Computed values

Crystal  Space group  Functional  Result
CoNiBa2N2  Pmmm  r²SCAN  largest spin moment within a sphere 1.43 μB
RuCo2YC  P4/mmm  r²SCAN  largest spin moment within a sphere 1.17 μB; best other order less best altermagnet -162 meV per magnetic atom
Zr4Co2In5  P2/m  r²SCAN  largest spin moment within a sphere 1.07 μB
FeIr3  Pmmm  r²SCAN  largest spin moment within a sphere 3.12 μB
CrLa2B10  Pbam  r²SCAN  largest spin moment within a sphere 2.35 μB; best other order less best altermagnet -15 meV per magnetic atom
Pd8V2As  Immm  r²SCAN  largest spin moment within a sphere 1.81 μB
TaAm2CeO6  P2_1/c  r²SCAN+U  largest spin moment within a sphere 6.06 μB; mean spin splitting in the top 1 eV of filled states 0.003 eV; mean spin splitting in the bottom 1 eV of empty states 0.017 eV; best other order less best altermagnet 0.1 meV per magnetic atom
FeV2  I4/mmm  r²SCAN  largest spin moment within a sphere 2.25 μB